With r²SCAN, we obtain for an O vacancy near the GeO₂/Ge(001) interface (model 2) (1.5 Å into the Ge from interface 1, total charge 0, reaction: Ge-Ge + H2 → Ge-H + H-Ge) (remark: one path at one site in one model; not checked against measurements) a ΔE_IS vs. neutral site + H₂(g) of 0.02 eV and a ΔE_TS vs. neutral site + H₂(g) of 2.49 eV.

With HISS, we obtain for oxygen vacancy near the HfO₂/Ge(001) interface (0.4 Å into the amorphous HfO2 from interface 1, the upper (001) face of Ge against HfO2, total charge 0, reaction: the O vacancy + H2 → 2 H on its cations) (remark: one path at one site in one model; the bonds that change differ from those named; not checked against measurements) a ΔE_IS vs. neutral site + H₂(g) of 0.09 eV, a ΔE_TS vs. neutral site + H₂(g) of 1.82 eV and a final-state energy relative to the isolated neutral site and gas-phase H₂ of -0.35 eV.

Calculations on an O vacancy near the interface of amorphous SiO2 on rutile SnO2(101) (1.9 Å into the rutile SnO2 from interface 1, total charge 0, reaction: the O vacancy + H2 → 2 H on its cations) with HISS (remark: one path at one site in one model; the H2 is bound to the site; not checked against measurements) yield a ΔE_IS vs. neutral site + H₂(g) of 1.34 eV, a ΔE_TS vs. neutral site + H₂(g) of 1.47 eV and a final-state energy relative to the isolated neutral site and gas-phase H₂ of -0.25 eV.

Calculations on an intact Zn-O bond near the interface of a-Al₂O₃ on ZnO(112̄0) (0.1 Å into the ZnO from interface 1, total charge 0, reaction: Zn-O + H2 → Zn-H + H-O) with r²SCAN (remark: one path at one site in one model; the reactants have a lower arrangement; not checked against measurements) yield a ΔE_IS vs. neutral site + H₂(g) of 2.29 eV.